When NiPt2Cu (space group P4/mmm) is calculated with r²SCAN, the magnitude of the Ni spin magnetic moment with spin-orbit coupling is 0.92 μ_B, the magnitude of the Pt spin magnetic moment with spin-orbit coupling is 0.22 μ_B and the total m$_s$ (with SOC) is 1.32 μB per formula unit. When ZnNi$_6$Ge (space group No. 187) is calculated with r²SCAN, the formation energy from the elements is -0.2 eV per atom. We ran r²SCAN on Ag$_3$Pd$_4$Sc (space group No. 139) and found that its σ$_{abs}$/V for a small spherical nanoparticle in water at λ = 400–700 nm is 14 μm²/μm³ and its σ$_{abs}$/V for a small spherical nanoparticle in water at λ = 700–1350 nm is 5.1 μm²/μm³. When Ga$_6$Cr$_6$Hf (space group No. 44) is calculated with r²SCAN, the Hf 5d partial density of states at the Fermi level per eV per Hf atom is 0.50, the Cr 3d partial density of states at the Fermi level per eV per Cr atom is 0.55, the Ga 4s partial density of states at the Fermi level per eV per Ga atom is 0.050 and the Ga 4p partial density of states at the Fermi level per eV per Ga atom is 0.21. When FeSbSe (space group P21/c) is calculated with r²SCAN, the conduction-band density-of-states effective mass is 7.5 m_e, the effective density of states at the conduction band edge at 300 K is 5.1e+20 per cm³, the energy difference between the first and second conduction bands is 0.03 eV, the hole mass is 1.7 m_e, the hole density-of-states effective mass is 2.9 m_e and the effective density of states at the valence band edge at 300 K is 1.3e+20 per cm³. When AgLiF$_6$ (space group No. 148) is calculated with r²SCAN, the conduction-band effective mass is 8.80 m_e. We ran r²SCAN on Mn$_2$NpSi$_2$ (space group No. 139) and found that its plasma frequency ω$_p$ is 1.51 eV, its RMS Fermi velocity is 2.41 ×10⁵ m/s, its resistivity–mean free path product (ρλ) is 57.1 ×10⁻¹⁶ Ω m², its minimum unscreened plasma frequency is 1.49 eV, its maximum plasma frequency is 1.55 eV and its resistivity × MFP along the best axis is 55.1 ×10⁻¹⁶ Ω m². We ran r2SCAN+rVV10 on HgAg$_2$GeTe$_2$Se$_2$ (space group No. 5) and found that its electron occupation of the 4d subshell per silver atom is 9.9, its centroid of the occupied Ag 4d PDOS (E$_{VBM}$ = 0) is -3.82 eV, its electron occupation of the 5d subshell per mercury atom is 10, its centroid of the occupied Hg 5d PDOS (E$_{VBM}$ = 0) is -7.06 eV, its electron occupation of the 4s subshell per germanium atom is 1.4 and its centroid of the occupied Ge 4s PDOS (E$_{VBM}$ = 0) is -9.74 eV. When EuPt4Ge12 (space group Im-3) is calculated with r²SCAN, the zz component of the Ge electric-field-gradient tensor in its principal axis system is 4.93 ×10²¹ V/m², the η of the EFG at Ge is 0.25, the Ge NQCC (absolute value) is 23.4 MHz and the highest Ge NQR frequency is 3.87 MHz. When Yb$_2$OS$_2$ (space group No. 14) is calculated with r²SCAN, the N(E$_F$) is 0.37 per eV per atom. When C6H11NO (space group C2/c) is calculated with r2SCAN+rVV10 shifted to the HSE06 gap, the index of refraction for b-polarized light (589 nm) is 1.57, the refractive index at 589 nm for light polarized at 31° to a is 1.59 and the index of refraction at 589 nm for light polarized 11° from the c-axis is 1.66. When CdCs$_2$Br$_2$F$_2$ (space group No. 139) is calculated with r2SCAN+SOC, the magnitude of the valence-band spin splitting is 0.00 meV, the valence-band linear Rashba/Dresselhaus spin-splitting coefficient is 0.00 eV Å, the magnitude of the conduction-band spin splitting is 0.00 meV and the conduction band spin splitting parameter α$_c$ is 0.00 eV Å.